First-principles data

r2SCAN with semicore states predicts that an In atom (bonded to 6 O at 2.09 to 2.27 Å) in am-InGaZnO4 (defect-free, quenched sample 4) (remark: such values missed their lab check, which had only other elements; a learned potential made the glass) has a ¹¹⁵In nuclear quadrupole coupling constant (C_Q) of -131 MHz.

LAK on r2SCAN geometries predicts that an In atom (bonded to 5 O; 3.02 Å from the defect) at an O vacancy holding two H (charge +2; as one H on metal and a hydroxyl; the missing O was bonded to 4 In; nearest metals In at 2.0 Å, In at 2.2 Å, In at 2.3 Å, In at 2.5 Å and Ga at 3.5 Å) in a-In–Ga–Zn–O with cation ratio In:Ga:Zn = 3:1:2 (remark: such values missed their lab check, which had only other elements; a learned potential made the glass; includes a lasting rearrangement of the glass; the sign means little, as η is near 1) has a ¹¹⁵In nuclear quadrupole coupling constant (C_Q) of 133 MHz.